Calculated properties

an O vacancy with added Cl near the interface of Al2O3 on As-terminated In0.5Ga0.5As(001), 1.0 Å into the amorphous Al2O3 from interface 1, the upper As-terminated (001) face of In0.5Ga0.5As against Al2O3 | HSE (remark: one site in one model; one charge is only metastable; the glass itself may hold the carrier; this method missed its lab check) | transition level above valence band of In0.5Ga0.5As (+1/0): 0.88 eV
As vacancy near the pseudomorphic In0.5Ga0.5As/InP(001) interface, in the In0.5Ga0.5As, 0.8 Å away from interface 1, site bonded to 1 gallium and 3 indium atoms | HISS (remark: one site in one model; one charge is only metastable; the same calculation in HSE06 missed its lab check) | transition level above valence band of In0.5Ga0.5As (+3/+1): -0.07 eV | transition level above valence band of In0.5Ga0.5As (+2/+1): -0.27 eV | transition level above valence band of In0.5Ga0.5As (+1/0): 0.86 eV | transition level above valence band of In0.5Ga0.5As (+1/-1): 0.86 eV | transition level above valence band of In0.5Ga0.5As (0/-1): 0.86 eV